{"formula": "KAg3ZrSe2S2", "sg": "Cmm2, #35", "case": "+1% (001) biaxial strain", "xc": "HSE", "computed direct band gap [eV]": 2.936, "directionally averaged hole effective mass (harmonic mean) [m_e]": 0.801, "elastic strain energy [meV atom⁻¹]": 0.904, "mean biaxial stress (tension positive) [GPa]": 0.539}
{"formula": "Ti2ZrSnS8", "sg": "P2/m, #10", "case": "same cell size and shape as Hf2ZrSnS8", "xc": "GW (G0W0@r2SCAN)", "computed direct band gap [eV]": 1.297}
{"formula": "B4P3As", "sg": "P3m1, #156", "xc": "r2SCANh", "computed direct band gap [eV]": 3.268}
{"formula": "Ag2HgSiSeTe3", "sg": "Cm, #8", "xc": "r²SCAN", "computed direct band gap [eV]": 0.447}
{"formula": "BaSrZr2O6", "sg": "Amm2, #38", "xc": "LDA", "computed direct band gap [eV]": 3.471}
{"formula": "COS", "sg": "R3m, #160", "case": "under 3 GPa pressure", "xc": "DD-r2SCANH", "computed direct band gap [eV]": 7.596}
{"formula": "wurtz-stannite Cu2CdSiS4", "case": "under 5 GPa pressure", "xc": "HSE", "computed direct band gap [eV]": 2.588, "median of the optical transition energies [eV]": 7.213, "experiment": "Cu2CdSiS4 (orthorhombic, Pmn21) at ambient pressure: band gap = 2.45 eV"}
{"formula": "ReMoVSe5Te", "sg": "Cm, #8", "xc": "rev-vdW-DF2", "computed direct band gap [eV]": 0.816}
{"formula": "KRb3Na2Ir2Br12", "sg": "Cm", "xc": "DD-r2SCANH", "computed direct band gap [eV]": 4.600}
{"formula": "Cs2BaPb2Te4", "sg": "C2/m, #12", "case": "[001]–[010] shear strain: +2.4%", "xc": "evGW0@r2SCAN", "computed direct band gap [eV]": 1.632}
{"formula": "RuGa2", "sg": "Fddd, #70", "case": "-0.5% (001) biaxial strain", "xc": "GW (G0W0@r2SCAN)", "computed direct band gap [eV]": 1.499}
{"formula": "Lu3AlO6", "sg": "Cmc21", "case": "+3.6% biaxial strain in the (100) plane, other dimensions held", "xc": "HSE", "computed direct band gap [eV]": 5.638, "elastic strain energy [meV atom⁻¹]": 35.11, "mean biaxial stress (tension positive) [GPa]": 11.49}
{"formula": "α-NbO2", "sg": "I41/a", "case": "-1% biaxial strain in the (001) plane", "xc": "vdW-DF3-opt1", "computed direct band gap [eV]": 0.587}
{"formula": "Ga2Bi2S5", "sg": "P-3m1, #164", "case": "same cell size and shape as Ga2Bi2Se5", "xc": "HSE", "remark": "doubtful", "computed direct band gap [eV]": 0.483}
{"formula": "CdI2-type SiS2", "sg": "P-3m1, #164", "xc": "TASK", "computed direct band gap [eV]": 3.016}
{"formula": "CaAgSb", "sg": "Pnma, #62", "case": "+1.5% (001) biaxial strain", "xc": "MVS", "computed direct band gap [eV]": 0.826}